Computed values

When RuNiAl3(110) surface (space group I4mm) (6.5 Å film) is calculated with PBE, the mean density of states in a window of roughly ±0.2 eV centred on EF is 0.482 states/eV per atom.

When CeNiAs(11-20) surface (space group P63/mmc) (8.1 Å film) is calculated with PBEsol (remark: doubtful), the mean density of states in a window of roughly ±0.2 eV centred on EF is 1.971 states/eV per atom and the electron spin polarization in an energy window around EF is 68.59 %.

We ran PBE on NiRu(101) surface (space group P4/mmm) (17.0 Å film) and found that its mean density of states in a window of roughly ±0.2 eV centred on EF is 1.481 states/eV per atom.

When a film, in (001) orientation, of AuO2 (about 7 Å thick) is calculated with PBE+D3(BJ), the mean density of states in a window of roughly ±0.2 eV centred on EF is 1.080 states/eV per atom.